Computed values

Rh (Fm-3m), free-standing 0.76 nm thick (100) film, 4 atomic layers, with 6.9 Cl atoms/nm² adsorbed in an ordered layer on the top face, 300 K, current along [011] | RPBE on rescaled r2SCAN geometries (remark: not checked against measurements) | ballistic conductance per unit width for a Fermi level shift of -0.2 eV: 16.2 G₀/nm | ballistic conductance per unit width for a Fermi level shift of -0.1 eV: 14.8 G₀/nm | ballistic conductance per unit width for a Fermi level shift of +0.1 eV: 11.7 G₀/nm | ballistic conductance per unit width for a Fermi level shift of +0.2 eV: 10.8 G₀/nm
isolated Na atom on free-standing Stone-Wales-defected graphene | RPBE on r2SCAN+rVV10 geometries (remark: the same calculation in r2SCAN+rVV10 missed its lab check) | maximum binding energy over all sites, relative to the free atom (positive = bound): 0.90 eV | energy at the penetration transition state, referenced to the free atom: 7.31 eV | energy of the lowest-energy site referenced to the adatom on the pristine sheet: -0.46 eV | energy difference between the penetration transition state and an adatom on the pristine sheet, positive if the transition state is higher: 7.75 eV
ZrCp(NMe2)3 adsorbed on bare Ni(111), non-dissociative adsorption, θ = 1.20 nm⁻² | vdW-DF2 (remark: the same calculation in r2SCAN+rVV10 missed its lab check) | adsorption energy E_ads (negative = exothermic): -0.94 eV
single-silanol-terminated (101) surface of α-cristobalite SiO₂ with a hydroxyl density of 4.9 nm⁻², etch step (*O)3SiH + HF(g) + H2O(g) → (*O)2SiHF + *OH + H2O(g) (HF breaking the Si-O back bond, with H2O as the proton's relay), lateral cell size: 1.63 nm² | RPBE//r2SCAN+rVV10 (remark: r2SCAN+rVV10 missed its lab check on barriers) | E_a (from the adsorbed state): 1.37 eV | transition-state energy relative to the separated reactants: 0.59 eV | activation energy of the reverse reaction starting from the adsorbed products: 0.29 eV